formula	system	functional	remark	result
Si dangling bond (two C, one N back bonds) with the Si exchanged for Sb, near the nitrided SiO2–4H-SiC(11-20) interface	0.7 Å on the 4H-SiC side of interface 1	HSE06 hybrid DFT	one site in one model; not checked against measurements	passivation reaction energy (negative if exothermic) exchanging atoms with rhombohedral Sb and Si (Fermi level at mid-gap of 4H-SiC) 0.45 eV
Si dangling bond (backed by three Si) with Sb in place of the Si near the interface of SiO2 on Si0.75Ge0.25(001) strained to Si	0.8 Å deep in Si0.75Ge0.25, measured from interface 2	r2SCAN meta-GGA	one site in one model; not checked against measurements	passivation reaction energy (negative if exothermic) exchanging atoms with rhombohedral Sb and Si (Fermi level at mid-gap of Si0.75Ge0.25) -1.04 eV